First-principles data

K_{Ba} in MgSrBa2O (space group P4/mmm) (1-in-12 replacement) was studied in r²SCAN, where its c-axis lattice parameter equals 5.133 Å, its mean dopant–neighbour distance over the 2 closest atoms equals 3.084 Å and its relative variation of the volume per atom equals -0.056 %.
Hg_{Al} (next to 9 Al and 3 Cu) in Al3Cu2Ag3 (space group R3m) (1-in-12 replacement) was studied in r²SCAN (remark: doubtful: two programs disagree under PBEsol), where its c-axis lattice parameter equals 52.55 Å.